1. α-SnO (P4/nmm), started as P4/nmm: rev-vdW-DF2 total energy referenced to form 1 of the Cmce (formerly Cmca) structure -118.7 meV/atom